First-principles data

We ran r2SCAN's bands fitted to HSE06's (with spin-orbit coupling) on MgGe$_3$Te$_4$ (Cm, No. 8) (temperature: 600, bands: hse06, carriers: holes, doping: 19) and found that its band gap of the bands used, in HSE06 with spin-orbit coupling is 0.47 eV. When GaTe (P-3m1, No. 164) (temperature: 600, bands: hse06, carriers: holes, doping: 19) is calculated with r2SCAN's bands fitted to HSE06's (with spin-orbit coupling), the band gap of the bands used, in HSE06 with spin-orbit coupling is 0.88 eV. We ran r2SCAN's bands fitted to HSE06's (with spin-orbit coupling) on WMoTe$_4$ (Pmma, No. 51) (temperature: 600, bands: hse06, carriers: holes, doping: 19) and found that its band gap of the bands used, in HSE06 with spin-orbit coupling is 1.14 eV. When KNaGa$_2$BiSb$_7$ (Pmn2$_1$, No. 31) (temperature: 600, bands: hse06, carriers: electrons, doping: 19) is calculated with r2SCAN's bands fitted to HSE06's (with spin-orbit coupling), the band gap of the bands used, in HSE06 with spin-orbit coupling is 0.62 eV. When SiC$_4$ (Pn-3m, No. 224) (temperature: 900, bands: hse06, carriers: holes, doping: 19) is calculated with r2SCAN's bands fitted to HSE06's (with spin-orbit coupling), the band gap of the bands used, in HSE06 with spin-orbit coupling is 4.68 eV. We ran r2SCAN's bands fitted to HSE06's (with spin-orbit coupling) on Cu2SiTe3 (Cc) and found that its band gap of the bands used, in HSE06 with spin-orbit coupling is 0.68 eV. When LiCuAsP3 (P21) (temperature: 600, bands: hse06, carriers: holes, doping: 19) is calculated with r2SCAN's bands fitted to HSE06's (with spin-orbit coupling), the band gap of the bands used, in HSE06 with spin-orbit coupling is 1.52 eV. When Na$_2$AuP (Cmcm, No. 63) (temperature: 600, bands: hse06, carriers: electrons, doping: 19) is calculated with r2SCAN's bands fitted to HSE06's (with spin-orbit coupling), the band gap of the bands used, in HSE06 with spin-orbit coupling is 0.67 eV.